First-principles data

formula  symmetry  case  method  remark  Fermi contact hyperfine coupling a_iso of ¹⁷O [MHz]  ¹⁷O anisotropic hfi parameter (A∥ − a)/2 [MHz]  eQV_zz/h at the ¹⁷O nucleus [MHz]  quadrupolar asymmetry parameter ηQ  integrated spin magnetization in the atom's Voronoi volume [electrons]  net s-electron spin within the atom's projector augmented-wave sphere [electrons]
polar orthorhombic HfO2  No. 29  F-Y pair (F_O–Y_Hf), charge -1, spin 1/2, on the O site with 3 Hf at a mean 2.10 Å, about C1 symmetry, nucleus: O with 4 Hf at 2.12 to 2.21 Å, 2.13 Å from the atom with the most spin  HSE06  this charge is never the stable one; the electron may be partly the host's own  -10.5  -7.44  0.85  0.87  0.097  0.001